Simulation summary

[HSE06 hybrid DFT] CuH (space group P63mc), +2% biaxial strain in the (10-10) plane: calculated band gap = 1.40 eV
[r2SCAN meta-GGA] ordered ZrS0.25Se1.75 (space group C2): calculated band gap = 1.91 eV
[B3LYP] CuLiS2 (space group Pnnm), on the lattice of LiAgS2: calculated band gap = 1.24 eV
[HSEsol] InN4ScY2 (space group R3m), -4.5% biaxial strain in the (0001) plane: calculated band gap = 1.29 eV